Simulation summary

Q: What does optB86b-vdW give for a 5-layer stack of BN in Ab Bc Ca Bc Ca stacking (sites lettered from the bottom, anions in capitals) (remark: not checked against measurements; this method probably binds layers somewhat too strongly)?
A: The per-interface interlayer cohesive energy is 25.54 meV/Å^2.